Calculated properties

[r²SCAN+rVV10] polar orthorhombic (Pca21) Hf0.5Zr0.5O2 with Ti on 12.5% of the cation sites, (001) layer under equibiaxial strain of +2%, one Hf14Zr14Ti4O64 special quasi-random cell, domain-wall-free switching through Pbcm with oxygen displaced across the cation layers (remark: this method missed its lab check; real films switch at far lower fields): ideal coercive field from the steepest point of the switching energy profile, forward = 14.1 MV/cm, Ec (intrinsic, max. path slope, backward) = 13.9 MV/cm